DFT results

YScAl4 (F-43m)
functional: HISS
density of states within about 0.2 eV of the Fermi energy: 0.462 states/eV per atom
shear modulus (VRH average): 71.41 GPa
modulus of elasticity (Hill average): 169.8 GPa
C11: 200.7 GPa
C12: 36.18 GPa
C44: 64.96 GPa